Simulation summary

At the HSE06 level, F/2H-WS₂ (adatom on a free-standing monolayer, εxx = εyy = +2%) (remark: such sites, shapes and spins missed their lab check) shows a vertical height of F above the outermost atomic layer of the monolayer, charge state 0 of 1.70 angstrom, a Bader (QTAIM) charge of the F atom, q = 0 of -0.54 e, a M_tot (spin only, q = -1) of 0.0 Bohr magnetons, a separation between the F atom and its closest neighbour, S, for q = -1 of 2.48 angstrom, a vertical height of F above the outermost atomic layer of the monolayer, charge state -1 of 1.67 angstrom and a Bader (QTAIM) charge of the F atom, q = -1 of -0.77 e.